Computed values

rev-vdW-DF2 run on β-Si3N4(0001) covered with NH2 (6.0 nm⁻²) and NH (6.0 nm⁻²), band of the umbrella of CH3 bonded to Si (2 modes per cell) at the reacting site after the step N-H* + SiMe3Cl → N-SiMe2Cl* + CH4, in-plane cell area of 1.5 nm² (remark: not checked against measurements; the product may have lower forms) finished: IR intensity per cell with the field normal to the surface = 11 km/mol
ωB97M-V//ωB97X-D3(BJ) run on gaseous IrCl(CO)3, name: tricarbonylchloroiridium finished: Ir 5d contribution to the orbital from which the electron is removed in vertical ionisation = 80 %, Ir 6s contribution to the orbital from which the electron is removed in vertical ionisation = 17 %, √⟨r²⟩ of the orbital emptied upon vertical ionization = 1.2 Å
PBEsol run on otherwise adsorbate-free Si(001)(2×1), band of the Ge-H stretch of GeH bonded to three Si (one mode per cell) at the reacting site before the step Cl* + H* → HCl(g) (at neighbouring atoms of two dimers in one row (Ge-Cl and Ge-H)), in-plane cell area of 2.4 nm² finished: harmonic wavenumber = 2038 cm^-1
r2SCAN+rVV10 run on F_Se point defect in suspended monolayer 1T-HfSe2 (remark: depends on the cell's size; a lower bound, as the guest's own compounds aren't counted; not checked against measurements) finished: neutral-state formation energy, Hf-rich, relative to F2 gas for F = -4.46 eV, neutral-state formation energy, Se-rich, relative to F2 gas for F = -2.25 eV
r2SCAN run on the Σ9 (111)/(-1-15)[1-10] asymmetric tilt grain boundary in fluorite NiSi2 (remark: not checked against measurements; a lower structure may exist) finished: interfacial work of separation = 2.19 J m-2
LDA run on wz-ZnO:Li,Y with 16.7% Li and 16.7% Y as percentages of all cation sites, σ = 0, single SQS configuration, Zn32Li8Y8O48 (remark: not checked against measurements) finished: electromechanical coupling coefficient k_t² = 11.9 %
RPBE//rev-vdW-DF2 run on reaction W(N(CH3)2)2* + H* → W(N(CH3)2)* + HN(CH3)2* on Si-terminated tetragonal WSi2(112) (remark: this method puts whole depositions too far uphill) finished: reaction energy relative to isolated adsorbed species, without coadsorbate interactions = -0.03 eV
ωB97X-D3(BJ) run on the reactant complex of the gas-phase reaction MoCl5 + Si(NH2)(OSiH3)3 → Mo(NH2)Cl4 + SiCl(OSiH3)3, doublet; second reactant: a molecular model of an amino group on oxide; surface modeled: silicon oxynitride finished: S − ΣS(free reactants) at 298 K, 1 bar = -218.1 J/(mol K), net charge of the first reactant fragment from Hirshfeld population analysis = -0.07 e, spin density summed over the first reactant's atoms = 0.98
optB88-vdW//rev-vdW-DF2 run on *SiHOC(CF3)(CHC(CF3)(O)) dissociation to *hfac + *SiH on Rh(111), hfac: hexafluoroacetylacetonate (remark: not checked against measurements) finished: reaction energy relative to isolated adsorbed species, without coadsorbate interactions = 0.29 eV
transition-state theory with Eckart tunneling on ωB97M-V//ωB97X-D3(BJ) run on gas-phase abstraction Ru(dmpd)2 + CH3 → Ru(CH3C(CH2)CHC(CH2)CH2)(dmpd) + CH4, dmpd: 2,4-dimethylpentadienyl (remark: not checked against measurements) finished: log10(k_∞/cm³ molecule⁻¹ s⁻¹) at 100 °C = -18.2, log10(k_∞/cm³ molecule⁻¹ s⁻¹) at 200 °C = -17.3, log10(k_∞/cm³ molecule⁻¹ s⁻¹) at 300 °C = -16.6, log10(k_∞/cm³ molecule⁻¹ s⁻¹) at 400 °C = -16.0
LAK on r2SCAN geometries run on low-density amorphous InGaZnO4 (5.53 g/cm³), Zn atom (bonded to 4 O and 1 H; to 4 O without the defect; 1.83 Å from the defect) at an O vacancy holding two H (charge 0; as two H on metals; the missing O was bonded to 4 In; nearest metals In at 2.1 Å, In at 2.3 Å, In at 2.3 Å, In at 2.5 Å and Zn at 3.5 Å) (remark: such values missed their lab check; a learned potential made the glass; the structure isn't a minimum in HSE06) finished: zinc-67 quadrupolar coupling C_Q = 24.5 MHz
r2SCAN run on monoclinic ZrO2 [P21/c], Sn on Zr's site, neutral finished: d(Sn–O) for the 4th–5th nearest O atoms = 2.14 Å, k_stretch(Sn–O) for the 4th–5th nearest O = 4.2 eV/Å², 6th shortest Sn–O interatomic distance = 2.20 Å, k_stretch(Sn–O) for the 6th nearest O = 1.3 eV/Å², 7th shortest Sn–O interatomic distance = 2.39 Å, k_stretch(Sn–O) for the 7th nearest O = -1.8 eV/Å²
HSE06 on r2SCAN+rVV10 geometries run on slab model of the tetragonal Hf0.5Zr0.5O2 (001) surface (P42/nmc, free-standing, 6 cation layers), indexed on a 3.6 × 3.6 × 5.2 Å cell, Hf and Zr in alternate planes, at +1.5% biaxial strain, bare, held to its symmetry (remark: not checked against measurements; keeps its phase only while its symmetry is held; the k-mesh can miss a band edge) finished: VBM depth below the mean vacuum level of the two faces = 8.14 eV, EA (average of both surfaces) = 3.09 eV, computed band-gap energy (counting any surface states) = 5.05 eV
r2SCAN+rVV10 run on 180° ferroelectric domain wall lying in the (21-30) plane of wurtzite GaN, IDB* inversion domain boundary, kinks every 2½ unit cells, wall step by motion of these kinks, biaxial strain of -2% normal to the c axis finished: mean Ga bond length inside a domain = 1.924 Å, mean bond length d_av of Ga in the domain-wall layer = 1.917 Å, mean bond length about Ga atoms at the energy maximum along the wall-migration path = 1.913 Å
PBEsol run on cation-deficient wurtzite Zn0.67Mg0.33O with 4.17% of cation sites vacant to compensate Hf on 4.17% of cation sites, σ = 0, single SQS configuration, Zn28Mg16Hf2O48 (remark: not checked against measurements) finished: electromechanical coupling coefficient k_t² = 16.7 %
PBEsol on r2SCAN+rVV10 geometries run on a free-standing (001) film of 6 cation layers cut from polar orthorhombic (Pca21) HfO2, polar axis c, with 2 × (O replaced by 2 F) on each face per 26 Å² cell, faces named by its polarization as cut (remark: not checked against measurements; the film left that phase as it relaxed, and what it became depends on the search; rough, as the bare film leaves this phase) finished: reaction energy relative to the bare film per O replaced by 2 F, consuming HF and releasing H2O (negative if favorable) = -2.356 eV
r2SCAN+rVV10//rev-vdW-DF2 run on dissociation of adsorbed MoO2Cl2 into adsorbed MoO2Cl and Cl on Mo/Si-terminated tetragonal MoSi2(110) (remark: this method puts whole depositions too far uphill) finished: reaction energy relative to isolated adsorbed species, without coadsorbate interactions = 0.14 eV
r2SCAN+rVV10 run on Cu(100), with half a layer of Cl in fourfold hollows (c(2×2)), reaction SiMe3(NMe2) → C5H14NSi* + H* (by C-H scission, on the surface's metal atoms; SiMe3(NMe2) = (dimethylamino)trimethylsilane), A = 1.01 nm² per cell (remark: this method missed its lab check on barriers) finished: ΔE‡ (from the adsorbed state) = 1.56 eV, apparent activation energy relative to the separated reactants = 0.98 eV
ωB97X-D3(BJ) run on gaseous IrH(chd)⁺, doublet, cation of: (1,3-cyclohexadiene)hydridoiridium finished: ZPE correction = 3.650 eV
HSE06 run on normal spinel magnesium aluminate, H_O defect, μ_i = μ_i(pure element) for every species (remark: not checked against measurements) finished: defect formation enthalpy with the Fermi energy at midgap = 4.81 eV, equilibrium charge state for a mid-gap Fermi level = 1 e, formation energy at the VBM for charge state +1 = 1.22 eV
r2SCAN run on substitutional H on an O site in amorphous indium zinc oxide (In/Zn = 2/1), H attached to both Zn (1.76 Å) and In (1.84 Å), 2.59 Å from the closest O, charge state q = +1 (remark: a learned potential made the glass; this method's wavenumbers just missed their lab check) finished: maximum harmonic vibrational wavenumber of H = 1496 cm^-1, H Bader charge = -0.42 e
PBE0-D3(BJ)//ωB97X-D3(BJ) run on gas-phase dissociative electron attachment e⁻ + AlMe(NEt2) → Al(NEt2) + CH3⁻ (remark: not checked against measurements) finished: thermochemical threshold E_th(0 K) = 1.81 eV
ωB97X-D3(BJ) run on gaseous Pd(CO)2⁺, doublet, cation of: dicarbonylpalladium finished: q_Hirshfeld(Pd) = 0.67 e, Hirshfeld charge per carbonyl ligand = 0.16 e, net Hirshfeld spin population at the Pd site = 0.90, Hirshfeld spin population on each CO ligand = 0.05
r2SCAN-D4//ωB97X-D3(BJ) run on dissociation of SiHCl2I into SiHCl2 and I in the gas phase (remark: not checked against measurements) finished: bond strength (BDE, 0 K) = 3.03 eV